Relaxed structures from a DFT study of Re on Sn's site in free-standing monolayer 1T-SnS2

They can include metastable forms and reference structures, such as a clean host or a free molecule. Learned potentials proposed many of the starting structures, and made any amorphous part.

A slab (ReS72Sn35, charge +2, net moment 1 μB), relaxed in HSE06:
108
Lattice="21.9573 0 0 -10.9787 19.0156 0 0 0 19" pbc="T T F"
S 10.984 17.147 7.79
S 1.748 1.044 8.097
S 5.481 1.045 8.134
S 16.476 1.048 8.13
S 20.213 1.043 8.094
S 9.146 1.051 8.162
S 12.809 1.052 8.16
S 3.615 4.21 8.19
S 7.309 4.226 8.153
S 10.979 4.227 8.153
S 14.649 4.228 8.156
S 18.343 4.212 8.193
S 0 4.255 8.195
S -1.829 7.399 8.22
S 1.826 7.398 8.215
S 5.478 7.393 8.183
S 9.147 7.402 8.164
S 12.812 7.403 8.169
S 16.479 7.395 8.193
S -3.66 10.569 8.224
S -0.002 10.564 8.223
S 3.658 10.568 8.212
S 7.321 10.579 8.191
S 10.981 10.588 8.179
S 14.639 10.579 8.203
S -5.5 13.734 8.242
S -1.836 13.73 8.221
S 1.832 13.73 8.214
S 5.5 13.734 8.229
S 9.152 13.803 8.239
S 12.811 13.802 8.246
S -7.345 16.843 8.194
S 7.347 16.844 8.186
S -3.665 16.894 8.192
S -0.002 16.898 8.192
S 3.663 16.896 8.184
Re 10.98 18.894 8.98
Sn 7.334 0.005 9.616
Sn 10.979 0.005 9.627
Sn 14.623 0.005 9.611
Sn 5.487 3.175 9.596
Sn 9.15 3.172 9.603
Sn 12.808 3.172 9.604
Sn 16.471 3.175 9.597
Sn 3.66 6.346 9.65
Sn 7.319 6.336 9.616
Sn 10.979 6.335 9.608
Sn 14.638 6.336 9.623
Sn 5.482 9.495 9.648
Sn 9.148 9.496 9.626
Sn 12.809 9.496 9.632
Sn 10.979 12.662 9.637
Sn -7.279 19.003 9.568
Sn 7.279 19.003 9.56
Sn -1.797 3.236 9.687
Sn 1.797 3.236 9.687
Sn -3.66 6.347 9.657
Sn 0 6.375 9.673
Sn -5.481 9.495 9.661
Sn -1.829 9.514 9.678
Sn 1.829 9.513 9.672
Sn -7.289 12.637 9.686
Sn 7.29 12.637 9.673
Sn -3.642 12.666 9.686
Sn 0 12.675 9.672
Sn 3.642 12.666 9.674
Sn -5.427 15.834 9.673
Sn -1.813 15.844 9.658
Sn 1.813 15.844 9.653
Sn 5.427 15.834 9.662
Sn -8.981 15.77 9.801
Sn 8.981 15.77 9.796
S -9.415 18.088 10.728
S 9.414 18.087 10.724
S 0 1.871 10.822
S 3.62 2.067 11.025
S 18.339 2.064 11.022
S 7.296 2.108 11.052
S 10.979 2.117 11.061
S 14.661 2.106 11.051
S -1.816 5.285 11.137
S 1.818 5.287 11.134
S 5.482 5.261 11.071
S 9.146 5.277 11.059
S 12.809 5.276 11.062
S 16.475 5.259 11.077
S -3.66 8.442 11.12
S 3.662 8.443 11.111
S 7.323 8.448 11.079
S 14.633 8.447 11.089
S 0.002 8.459 11.132
S 10.977 8.456 11.072
S -5.483 11.609 11.135
S -1.825 11.621 11.136
S 1.828 11.621 11.129
S 5.483 11.608 11.121
S 9.155 11.642 11.093
S 12.799 11.642 11.1
S -3.641 14.795 11.132
S 0.002 14.796 11.118
S 3.643 14.794 11.121
S 10.977 14.883 11.062
S -5.532 17.964 11.075
S -1.84 17.969 11.086
S 1.842 17.968 11.082
S 5.533 17.962 11.066
S -7.249 14.778 11.21
S 7.247 14.776 11.2

A slab (ReS72Sn35, charge +1, net moment 2 μB), relaxed in HSE06:
108
Lattice="21.9573 0 0 -10.9787 19.0156 0 0 0 19" pbc="T T F"
S 1.751 1.013 8.035
S 5.471 1.04 8.047
S 16.487 1.038 8.045
S 20.2 1.01 8.021
S 9.145 1.052 8.049
S 12.813 1.051 8.048
S 0.005 4.24 8.044
S 7.314 4.224 8.034
S 10.978 4.223 8.036
S 14.641 4.222 8.029
S 18.319 4.217 8.037
S 9.146 7.396 8.037
S 12.809 7.396 8.033
S 16.473 7.394 8.042
S 10.977 10.569 8.031
S 14.639 10.57 8.043
S 9.142 13.761 8.05
S 12.811 13.756 8.039
S -7.305 16.898 8.041
S 10.973 16.99 8.026
S 3.634 4.218 8.05
S -1.827 7.396 8.06
S 1.829 7.396 8.067
S 5.483 7.394 8.051
S -3.657 10.566 8.06
S 0.001 10.565 8.071
S 3.658 10.566 8.068
S 7.316 10.571 8.051
S -5.487 13.735 8.06
S -1.829 13.734 8.07
S 1.831 13.734 8.074
S 5.487 13.736 8.071
S -3.659 16.901 8.064
S 0.001 16.9 8.066
S 3.661 16.899 8.068
S 7.308 16.894 8.053
Re 0.005 0 9.085
Sn 7.329 -0.001 9.505
Sn 10.98 0.001 9.507
Sn 14.632 0 9.505
Sn -1.816 3.208 9.503
Sn 1.811 3.222 9.525
Sn 5.491 3.171 9.475
Sn 9.15 3.17 9.489
Sn 12.808 3.17 9.487
Sn 16.466 3.17 9.469
Sn -3.663 6.344 9.498
Sn 3.663 6.348 9.508
Sn 7.32 6.339 9.49
Sn 10.979 6.339 9.482
Sn 14.637 6.339 9.484
Sn -0.002 6.365 9.516
Sn -5.49 9.507 9.5
Sn -1.831 9.515 9.518
Sn 1.83 9.515 9.523
Sn 5.49 9.508 9.509
Sn 9.149 9.507 9.489
Sn 12.808 9.507 9.484
Sn -7.315 12.67 9.498
Sn -3.654 12.672 9.517
Sn 0 12.677 9.524
Sn 3.654 12.673 9.525
Sn 7.315 12.671 9.509
Sn 10.977 12.675 9.472
Sn -9.104 15.837 9.505
Sn -5.466 15.832 9.513
Sn -1.823 15.843 9.521
Sn 1.824 15.844 9.524
Sn 5.467 15.834 9.525
Sn 9.1 15.839 9.526
Sn -7.283 18.975 9.519
Sn 7.292 18.982 9.517
S -0.003 1.89 10.736
S -9.339 18.067 10.734
S 9.348 18.075 10.744
S 3.622 2.091 10.912
S 7.302 2.113 10.94
S 10.979 2.117 10.944
S 14.654 2.115 10.937
S 18.331 2.096 10.91
S 5.482 5.267 10.941
S 9.147 5.281 10.937
S 12.812 5.281 10.934
S 16.475 5.268 10.933
S 7.323 8.449 10.946
S 14.635 8.45 10.939
S 10.98 8.455 10.935
S 9.159 11.634 10.94
S 12.8 11.635 10.934
S 10.981 14.829 10.912
S -1.819 5.275 10.963
S 1.816 5.284 10.976
S -3.662 8.445 10.956
S 3.662 8.447 10.965
S -0.002 8.456 10.973
S -5.496 11.621 10.956
S -1.832 11.62 10.973
S 1.829 11.62 10.977
S 5.495 11.621 10.966
S -7.317 14.802 10.963
S -3.657 14.787 10.971
S -0.001 14.79 10.976
S 3.654 14.788 10.979
S 7.315 14.801 10.979
S -5.495 17.947 10.972
S -1.832 17.963 10.962
S 1.834 17.965 10.963
S 5.5 17.953 10.974

A slab (ReS72Sn35, net moment 3 μB), relaxed in HSE06:
108
Lattice="21.9573 0 0 -10.9787 19.0156 0 0 0 19" pbc="T T F"
S 5.477 1.053 8.05
S 9.145 1.052 8.049
S 12.813 1.052 8.049
S 3.65 4.216 8.05
S 7.315 4.223 8.044
S 10.979 4.223 8.042
S 14.643 4.223 8.044
S 5.484 7.394 8.049
S 9.147 7.396 8.042
S 12.81 7.396 8.042
S 16.474 7.393 8.049
S 7.317 10.569 8.049
S 10.979 10.569 8.044
S 14.64 10.569 8.049
S 12.805 13.746 8.05
S 1.729 0.998 8.121
S 20.228 0.998 8.122
S 16.481 1.053 8.05
S 0 4.226 8.054
S 18.307 4.216 8.05
S -1.828 7.393 8.058
S 1.828 7.393 8.058
S -3.657 10.565 8.057
S 0 10.564 8.06
S 3.658 10.565 8.057
S -5.49 13.736 8.057
S -1.83 13.733 8.059
S 1.83 13.733 8.06
S 5.49 13.736 8.058
S 9.152 13.746 8.05
S -7.318 16.902 8.054
S -3.662 16.902 8.057
S 0 16.9 8.056
S 3.662 16.902 8.057
S 7.319 16.902 8.054
S 10.979 17.018 8.122
Re 0 -0.001 9.505
Sn 3.649 -0.001 9.504
Sn 7.313 0 9.502
Sn 10.979 0 9.5
Sn 14.644 0 9.502
Sn 18.309 -0.001 9.505
Sn -1.824 3.159 9.505
Sn 1.824 3.159 9.504
Sn 5.485 3.167 9.496
Sn 9.148 3.168 9.492
Sn 12.81 3.168 9.492
Sn 16.473 3.167 9.496
Sn -3.656 6.333 9.502
Sn 0 6.334 9.508
Sn 3.657 6.333 9.502
Sn 7.318 6.338 9.492
Sn 10.979 6.338 9.489
Sn 14.64 6.338 9.493
Sn -5.489 9.507 9.501
Sn -1.83 9.506 9.509
Sn 1.83 9.506 9.509
Sn 5.489 9.507 9.501
Sn 9.149 9.509 9.493
Sn 12.809 9.509 9.492
Sn -7.322 12.682 9.502
Sn -3.661 12.678 9.508
Sn 0 12.677 9.51
Sn 3.661 12.678 9.509
Sn 7.322 12.682 9.502
Sn 10.979 12.682 9.496
Sn -5.493 15.848 9.508
Sn -1.831 15.847 9.508
Sn 1.831 15.847 9.509
Sn 5.493 15.848 9.509
Sn -9.154 15.856 9.504
Sn 9.154 15.856 9.505
S 0 1.998 10.889
S 7.318 2.114 10.946
S 10.979 2.115 10.944
S 14.639 2.114 10.946
S 5.49 5.28 10.946
S 9.149 5.282 10.94
S 12.808 5.282 10.941
S 16.467 5.28 10.946
S 7.321 8.45 10.944
S 10.979 8.451 10.941
S 14.636 8.45 10.944
S 9.151 11.621 10.946
S 12.807 11.621 10.946
S -9.247 18.016 10.889
S 9.248 18.016 10.889
S 3.662 2.114 10.953
S 18.296 2.114 10.954
S -1.826 5.271 10.956
S 1.826 5.271 10.956
S -3.661 8.447 10.953
S 0 8.448 10.958
S 3.661 8.447 10.953
S -5.494 11.621 10.953
S -1.831 11.62 10.958
S 1.831 11.62 10.958
S 5.494 11.621 10.953
S -7.327 14.798 10.956
S -3.662 14.791 10.958
S 0 14.791 10.958
S 3.662 14.791 10.958
S 7.327 14.798 10.956
S 10.979 14.788 10.953
S -5.5 17.961 10.956
S -1.832 17.962 10.953
S 1.833 17.963 10.953
S 5.501 17.961 10.956

A slab (ReS72Sn35, charge +2, net moment 1 μB), relaxed in rev-vdW-DF2:
108
Lattice="22.0974 0 0 -11.0487 19.1369 0 0 0 19" pbc="T T F"
S 11.048 17.165 7.845
S 1.739 1.025 8.037
S 20.357 1.026 8.037
S 5.511 1.054 8.066
S 9.204 1.06 8.079
S 12.894 1.06 8.08
S 16.586 1.053 8.067
S 3.634 4.239 8.119
S 18.463 4.238 8.118
S 0 4.269 8.127
S 7.355 4.255 8.078
S 11.049 4.255 8.076
S 14.743 4.254 8.078
S -1.837 7.441 8.139
S 1.837 7.441 8.14
S 5.514 7.441 8.11
S 9.204 7.448 8.092
S 12.893 7.447 8.091
S 16.584 7.441 8.108
S -3.681 10.633 8.132
S 0 10.63 8.14
S 3.681 10.633 8.134
S 7.367 10.642 8.115
S 11.048 10.643 8.096
S 14.73 10.642 8.113
S -5.531 13.82 8.14
S -1.845 13.818 8.13
S 1.846 13.818 8.132
S 5.531 13.82 8.143
S 9.206 13.87 8.135
S 12.891 13.87 8.133
S -7.382 16.959 8.091
S -3.692 17.005 8.105
S 0.001 17.005 8.105
S 3.693 17.004 8.108
S 7.381 16.958 8.094
Re 11.049 19.041 8.941
Sn 7.383 0.004 9.57
Sn 11.049 0.005 9.576
Sn 14.715 0.004 9.571
Sn 5.527 3.195 9.556
Sn 9.209 3.193 9.561
Sn 12.888 3.193 9.561
Sn 16.57 3.195 9.556
Sn -3.69 6.394 9.61
Sn 0 6.424 9.636
Sn 3.69 6.394 9.612
Sn 7.369 6.377 9.58
Sn 11.049 6.376 9.569
Sn 14.729 6.377 9.578
Sn -5.521 9.562 9.606
Sn -1.842 9.579 9.628
Sn 1.842 9.579 9.629
Sn 5.521 9.562 9.609
Sn 9.208 9.558 9.587
Sn 12.889 9.558 9.586
Sn -7.345 12.727 9.619
Sn -3.669 12.748 9.626
Sn 3.669 12.749 9.629
Sn 7.345 12.727 9.623
Sn 11.049 12.742 9.578
Sn 0 12.758 9.62
Sn -5.474 15.93 9.617
Sn -1.828 15.945 9.603
Sn 1.828 15.945 9.605
Sn 5.474 15.93 9.621
Sn -7.318 19.112 9.55
Sn 7.318 19.112 9.552
Sn -1.82 3.272 9.664
Sn 1.819 3.273 9.666
Sn -9.083 15.888 9.689
Sn 9.083 15.889 9.691
S -9.484 18.214 10.718
S 9.485 18.215 10.719
S 0 1.856 10.789
S 3.646 2.093 11.029
S 7.347 2.121 11.046
S 14.751 2.122 11.047
S 18.452 2.093 11.029
S 11.049 14.964 11.044
S 11.049 2.128 11.051
S -1.828 5.33 11.136
S 1.827 5.331 11.137
S 5.518 5.295 11.068
S 9.205 5.309 11.056
S 12.892 5.309 11.056
S 16.579 5.296 11.067
S -3.686 8.501 11.104
S 0 8.52 11.123
S 3.685 8.501 11.106
S 7.37 8.503 11.077
S 11.049 8.507 11.067
S 14.728 8.503 11.075
S -5.523 11.689 11.107
S -1.84 11.699 11.116
S 1.839 11.699 11.117
S 5.523 11.689 11.111
S 9.218 11.715 11.081
S 12.881 11.715 11.079
S -3.67 14.889 11.107
S -0.001 14.891 11.1
S 3.669 14.889 11.11
S -5.555 18.073 11.069
S -1.85 18.081 11.07
S 1.849 18.082 11.071
S 5.555 18.074 11.072
S -7.325 14.885 11.152
S 7.326 14.885 11.155

A slab (ReS128Sn63, charge +2, net moment 1 μB), relaxed in r2SCAN+rVV10:
192
Lattice="29.2413 0 0 -14.6207 25.3237 0 0 0 19" pbc="T T F"
S 14.621 23.366 7.866
S 1.73 1.023 8.07
S 5.456 1.048 8.075
S 23.785 1.048 8.075
S 27.511 1.023 8.07
S 9.124 1.056 8.077
S 12.789 1.058 8.074
S 16.453 1.058 8.074
S 20.117 1.056 8.077
S 3.601 4.208 8.144
S 7.29 4.225 8.093
S 10.957 4.227 8.085
S 14.621 4.227 8.083
S 18.284 4.227 8.085
S 21.951 4.226 8.093
S 25.64 4.208 8.144
S 5.466 7.383 8.139
S 9.129 7.391 8.115
S 12.79 7.394 8.105
S 16.451 7.394 8.106
S 20.113 7.392 8.117
S 23.775 7.384 8.14
S 7.305 10.551 8.143
S 10.963 10.556 8.13
S 14.621 10.557 8.125
S 18.279 10.556 8.131
S 21.936 10.551 8.145
S 9.139 13.718 8.143
S 12.794 13.722 8.135
S 16.448 13.722 8.136
S 20.102 13.718 8.145
S -7.317 16.88 8.145
S -3.66 16.875 8.137
S 0 16.873 8.133
S 3.66 16.875 8.136
S 7.317 16.88 8.143
S 10.972 16.891 8.141
S 14.621 16.893 8.128
S 18.27 16.891 8.142
S -5.494 20.042 8.122
S -1.831 20.041 8.107
S 1.831 20.041 8.106
S 5.494 20.042 8.121
S -10.994 23.17 8.113
S -7.329 23.208 8.104
S -3.664 23.21 8.088
S 0 23.211 8.082
S 3.664 23.21 8.087
S 7.329 23.208 8.103
S 10.994 23.171 8.112
S 0 4.242 8.158
S -1.822 7.387 8.174
S 1.822 7.387 8.174
S -3.651 10.549 8.162
S 0 10.547 8.172
S 3.651 10.549 8.161
S -5.484 13.713 8.152
S -1.828 13.71 8.156
S 1.828 13.71 8.155
S 5.484 13.713 8.15
S -9.152 20.046 8.152
S 9.152 20.046 8.151
S 12.795 20.098 8.157
S 16.446 20.098 8.157
Re 14.621 25.212 8.983
Sn 7.33 0.003 9.549
Sn 10.974 0.002 9.545
Sn 14.621 0.002 9.542
Sn 18.267 0.003 9.544
Sn 21.911 0.003 9.549
Sn 9.142 3.17 9.546
Sn 12.795 3.168 9.544
Sn 16.447 3.168 9.545
Sn 20.099 3.17 9.547
Sn -10.921 25.303 9.546
Sn 10.921 25.303 9.546
Sn 5.485 3.175 9.552
Sn 23.756 3.175 9.553
Sn 7.315 6.336 9.582
Sn 10.968 6.332 9.567
Sn 14.621 6.331 9.563
Sn 18.273 6.332 9.568
Sn 21.926 6.336 9.584
Sn -3.663 6.354 9.623
Sn 0 6.384 9.65
Sn 3.663 6.354 9.622
Sn -5.487 9.504 9.619
Sn -1.832 9.519 9.642
Sn 1.832 9.519 9.642
Sn 5.487 9.504 9.618
Sn 9.14 9.496 9.598
Sn 12.794 9.493 9.588
Sn 16.447 9.493 9.588
Sn 20.101 9.496 9.6
Sn -7.309 12.658 9.617
Sn -3.656 12.668 9.627
Sn 0 12.671 9.63
Sn 3.656 12.668 9.626
Sn 7.309 12.658 9.615
Sn 10.965 12.655 9.606
Sn 14.621 12.652 9.6
Sn 18.276 12.654 9.607
Sn -9.128 15.811 9.614
Sn -5.476 15.821 9.613
Sn -1.825 15.828 9.61
Sn 1.825 15.828 9.609
Sn 5.476 15.821 9.612
Sn 9.128 15.811 9.612
Sn 12.792 15.812 9.602
Sn 16.449 15.812 9.603
Sn -10.939 18.956 9.621
Sn -7.288 18.976 9.61
Sn -3.645 18.989 9.588
Sn 0 18.992 9.581
Sn 3.645 18.989 9.587
Sn 7.288 18.976 9.609
Sn 10.939 18.956 9.62
Sn 14.621 18.973 9.583
Sn -9.081 22.139 9.604
Sn 9.081 22.139 9.603
Sn -5.458 22.153 9.572
Sn -1.82 22.158 9.557
Sn 1.82 22.158 9.557
Sn 5.458 22.153 9.571
Sn -1.802 3.249 9.67
Sn 1.802 3.249 9.67
Sn -12.66 22.095 9.697
Sn 12.66 22.095 9.696
S -13.04 24.393 10.734
S 13.04 24.394 10.733
S 0 1.872 10.811
S 3.617 2.069 11.007
S 7.287 2.098 11.012
S 10.956 2.105 11.01
S 14.621 2.106 11.009
S 18.285 2.105 11.01
S 21.954 2.097 11.013
S 25.624 2.069 11.008
S 9.131 5.259 11.031
S 12.791 5.265 11.024
S 16.45 5.264 11.025
S 20.11 5.258 11.032
S 14.62 8.431 11.047
S -3.648 21.112 11.04
S 0 21.113 11.032
S 3.648 21.112 11.04
S 14.62 21.19 11.02
S -9.168 24.265 11.037
S -5.493 24.272 11.021
S -1.83 24.272 11.013
S 1.83 24.272 11.013
S 5.493 24.272 11.02
S 9.168 24.265 11.036
S 5.474 5.248 11.052
S 23.768 5.248 11.053
S -1.815 5.288 11.127
S 1.815 5.288 11.127
S -3.658 8.438 11.098
S 3.658 8.438 11.097
S 7.31 8.427 11.066
S 10.965 8.43 11.051
S 18.276 8.43 11.052
S 21.931 8.427 11.068
S 0 8.458 11.117
S -5.484 11.606 11.09
S -1.83 11.617 11.103
S 1.83 11.617 11.103
S 5.485 11.606 11.088
S 9.14 11.604 11.074
S 12.795 11.606 11.065
S 16.446 11.606 11.066
S 20.101 11.604 11.075
S -7.309 14.774 11.084
S -3.654 14.78 11.086
S 0 14.783 11.085
S 3.654 14.78 11.084
S 7.309 14.774 11.082
S 10.969 14.782 11.073
S 14.62 14.786 11.069
S 18.272 14.782 11.074
S -9.13 17.939 11.085
S -5.473 17.943 11.073
S -1.825 17.949 11.061
S 1.825 17.949 11.061
S 5.474 17.943 11.072
S 9.13 17.939 11.084
S 12.801 17.969 11.067
S 16.44 17.969 11.068
S -10.915 21.103 11.134
S -7.289 21.108 11.067
S 7.289 21.108 11.066
S 10.915 21.103 11.133

A slab (ReS72Sn35, charge +1, net moment 2 μB), relaxed in rev-vdW-DF2:
108
Lattice="22.0974 0 0 -11.0487 19.1369 0 0 0 19" pbc="T T F"
S 1.753 1.013 7.995
S 5.512 1.048 8.012
S 16.585 1.046 8.011
S 20.344 1.012 7.991
S 9.205 1.06 8.015
S 12.893 1.059 8.015
S 18.435 4.25 8.009
S 0.002 4.28 8.001
S 3.662 4.25 8.014
S 7.363 4.251 8.003
S 11.048 4.251 8.007
S 14.734 4.251 8.001
S -1.84 7.445 8.029
S 1.841 7.444 8.031
S 5.52 7.442 8.016
S 9.205 7.443 8.007
S 12.891 7.443 8.006
S 16.578 7.441 8.013
S -3.681 10.633 8.027
S 0.001 10.632 8.033
S 3.681 10.633 8.029
S 7.363 10.636 8.015
S 11.048 10.635 8.001
S 14.733 10.635 8.013
S -5.521 13.821 8.028
S -1.841 13.821 8.033
S 1.842 13.821 8.034
S 5.522 13.821 8.031
S 9.199 13.84 8.012
S 12.898 13.84 8.01
S -7.342 16.998 7.999
S -3.681 17.009 8.029
S 0 17.009 8.029
S 3.681 17.008 8.031
S 7.343 16.996 8.002
S 11.048 17.113 7.992
Re 0.001 0 9.028
Sn 7.378 0.001 9.506
Sn 11.049 0.002 9.507
Sn 14.72 0.001 9.506
Sn -1.827 3.243 9.515
Sn 1.827 3.246 9.522
Sn 5.526 3.191 9.478
Sn 9.209 3.192 9.494
Sn 12.889 3.192 9.493
Sn 16.572 3.19 9.475
Sn -3.689 6.388 9.504
Sn -0.001 6.409 9.517
Sn 3.69 6.389 9.507
Sn 7.368 6.379 9.494
Sn 11.049 6.379 9.49
Sn 14.729 6.379 9.492
Sn -5.526 9.567 9.505
Sn -1.843 9.576 9.518
Sn 1.843 9.576 9.519
Sn 5.526 9.568 9.507
Sn 9.208 9.566 9.493
Sn 12.889 9.566 9.492
Sn -7.361 12.747 9.504
Sn 7.36 12.747 9.507
Sn -3.677 12.753 9.517
Sn 0 12.758 9.518
Sn 3.677 12.752 9.52
Sn 11.049 12.756 9.476
Sn -9.152 15.932 9.516
Sn -5.498 15.932 9.515
Sn -1.834 15.945 9.518
Sn 1.834 15.945 9.519
Sn 5.498 15.932 9.519
Sn 9.151 15.932 9.52
Sn -7.325 19.096 9.518
Sn 7.326 19.098 9.517
S -0.001 1.867 10.729
S -9.43 18.202 10.727
S 9.433 18.205 10.729
S 3.655 2.11 10.951
S 7.352 2.127 10.977
S 11.049 2.13 10.983
S 14.746 2.128 10.976
S 18.441 2.111 10.95
S -1.829 5.316 11.005
S 1.829 5.318 11.009
S 5.519 5.303 10.978
S 9.205 5.315 10.978
S 12.893 5.315 10.977
S 16.58 5.303 10.975
S -3.685 8.501 10.996
S -0.001 8.512 11.007
S 3.685 8.501 10.998
S 7.369 8.504 10.983
S 11.049 8.508 10.977
S 14.729 8.504 10.981
S -5.529 11.695 10.995
S -1.842 11.695 11.006
S 1.841 11.695 11.008
S 5.529 11.695 10.998
S 9.216 11.707 10.977
S 12.882 11.707 10.975
S -7.359 14.894 11.005
S -3.678 14.881 11.006
S 0 14.884 11.007
S 3.677 14.881 11.009
S 7.359 14.894 11.009
S 11.049 14.916 10.95
S -5.529 18.062 11.007
S -1.844 18.077 10.997
S 1.844 18.078 10.998
S 5.531 18.063 11.007

A slab (ReS128Sn63, charge +1, net moment 2 μB), relaxed in r2SCAN+rVV10:
192
Lattice="29.2413 0 0 -14.6207 25.3237 0 0 0 19" pbc="T T F"
S 1.752 1.012 8.017
S 5.467 1.039 8.026
S 23.775 1.039 8.024
S 27.489 1.012 8.016
S 9.133 1.052 8.036
S 12.792 1.054 8.042
S 16.449 1.054 8.041
S 20.108 1.052 8.033
S 0 4.239 8.02
S 3.634 4.215 8.024
S 7.307 4.218 8.02
S 10.964 4.218 8.033
S 14.62 4.219 8.036
S 18.277 4.219 8.032
S 21.934 4.218 8.019
S 25.608 4.215 8.024
S -1.826 7.388 8.044
S 1.826 7.388 8.043
S 5.478 7.384 8.032
S 9.136 7.385 8.031
S 12.792 7.385 8.033
S 16.449 7.385 8.032
S 20.105 7.385 8.03
S 23.764 7.384 8.032
S -3.654 10.551 8.044
S 0 10.551 8.048
S 3.654 10.551 8.044
S 7.309 10.551 8.038
S 10.965 10.552 8.034
S 14.621 10.552 8.031
S 18.276 10.552 8.033
S 21.932 10.551 8.037
S -5.483 13.717 8.044
S -1.828 13.717 8.048
S 1.828 13.717 8.048
S 5.483 13.717 8.044
S 9.138 13.718 8.037
S 12.793 13.719 8.03
S 16.449 13.719 8.03
S 20.104 13.718 8.037
S -7.31 16.884 8.044
S -3.655 16.883 8.049
S 0 16.883 8.05
S 3.655 16.883 8.048
S 7.31 16.884 8.043
S 10.965 16.888 8.031
S 14.621 16.887 8.018
S 18.276 16.888 8.031
S -9.135 20.049 8.044
S -5.483 20.049 8.05
S 1.827 20.049 8.05
S 5.483 20.048 8.048
S 9.136 20.048 8.042
S 12.788 20.07 8.023
S 16.454 20.07 8.024
S -10.949 23.203 8.02
S -7.309 23.212 8.046
S -3.656 23.213 8.048
S 0 23.214 8.048
S 3.655 23.213 8.046
S 7.309 23.211 8.043
S 10.95 23.203 8.019
S 14.621 23.302 8.015
S -1.828 20.049 8.05
Re 0 0.001 9.085
Sn 7.323 -0.001 9.504
Sn 10.97 0 9.51
Sn 14.621 0 9.511
Sn 18.271 0 9.508
Sn 21.919 -0.001 9.501
Sn -1.813 3.215 9.508
Sn 1.813 3.216 9.508
Sn 5.485 3.167 9.471
Sn 9.141 3.167 9.496
Sn 12.794 3.166 9.504
Sn 16.447 3.166 9.503
Sn 20.101 3.167 9.494
Sn 23.756 3.167 9.47
Sn -3.661 6.343 9.501
Sn 3.661 6.343 9.5
Sn 7.313 6.332 9.493
Sn 10.967 6.331 9.498
Sn 14.621 6.331 9.5
Sn 18.274 6.332 9.497
Sn 21.928 6.332 9.492
Sn 0 6.363 9.511
Sn -5.486 9.501 9.505
Sn -1.83 9.51 9.514
Sn 1.831 9.51 9.514
Sn 5.486 9.501 9.505
Sn 9.139 9.497 9.501
Sn 12.794 9.496 9.499
Sn 16.448 9.496 9.498
Sn 20.102 9.497 9.5
Sn -7.311 12.662 9.507
Sn -3.656 12.666 9.512
Sn 0 12.667 9.514
Sn 3.657 12.666 9.512
Sn 7.311 12.662 9.507
Sn 10.966 12.661 9.5
Sn 14.621 12.66 9.496
Sn 18.275 12.661 9.5
Sn -9.136 15.823 9.505
Sn -5.48 15.825 9.513
Sn -1.827 15.828 9.516
Sn 1.827 15.828 9.515
Sn 5.481 15.825 9.512
Sn 9.136 15.823 9.504
Sn 12.793 15.824 9.492
Sn 16.448 15.824 9.492
Sn -10.959 18.982 9.5
Sn -7.301 18.984 9.515
Sn -3.651 18.99 9.517
Sn 0 18.992 9.517
Sn 3.651 18.99 9.515
Sn 7.301 18.984 9.513
Sn 10.959 18.982 9.499
Sn 14.621 18.99 9.47
Sn -12.743 22.146 9.509
Sn -9.11 22.142 9.512
Sn 9.11 22.142 9.51
Sn 12.743 22.145 9.508
Sn -5.47 22.154 9.517
Sn -1.824 22.157 9.516
Sn 1.824 22.157 9.515
Sn 5.47 22.154 9.515
Sn -10.93 25.285 9.508
Sn 10.93 25.285 9.507
S 0 1.894 10.746
S -12.982 24.377 10.745
S 12.981 24.377 10.744
S 3.621 2.091 10.922
S 25.619 2.091 10.921
S 14.62 21.141 10.922
S 7.289 2.109 10.956
S 10.957 2.111 10.969
S 14.621 2.112 10.973
S 18.285 2.111 10.968
S 21.952 2.108 10.954
S -1.814 5.273 10.98
S 1.814 5.274 10.98
S 5.471 5.259 10.954
S 9.129 5.271 10.961
S 12.79 5.276 10.967
S 16.451 5.276 10.966
S 20.112 5.271 10.96
S 23.77 5.259 10.953
S -3.654 8.435 10.974
S 0 8.447 10.982
S 3.654 8.435 10.974
S 7.307 8.434 10.966
S 10.964 8.439 10.966
S 14.621 8.441 10.965
S 18.278 8.439 10.965
S 21.934 8.434 10.965
S -5.484 11.604 10.975
S -1.829 11.608 10.981
S 1.829 11.608 10.981
S 5.484 11.604 10.975
S 9.139 11.606 10.969
S 12.794 11.61 10.965
S 16.447 11.61 10.964
S 20.102 11.606 10.969
S -7.313 14.773 10.975
S -3.656 14.772 10.981
S 0 14.772 10.983
S 3.656 14.772 10.981
S 7.313 14.773 10.975
S 10.97 14.779 10.965
S 14.621 14.782 10.959
S 18.271 14.779 10.965
S -9.144 17.942 10.974
S -5.483 17.936 10.983
S -1.828 17.937 10.984
S 1.828 17.937 10.984
S 5.483 17.936 10.981
S 9.144 17.942 10.972
S 12.802 17.956 10.953
S 16.439 17.956 10.953
S -10.962 21.116 10.98
S -7.306 21.1 10.984
S -3.654 21.103 10.985
S 0 21.104 10.984
S 3.654 21.103 10.983
S 7.306 21.1 10.982
S 10.961 21.116 10.979
S -9.148 24.258 10.982
S -5.49 24.271 10.977
S -1.829 24.27 10.979
S 1.83 24.27 10.979
S 5.49 24.27 10.975
S 9.148 24.257 10.98
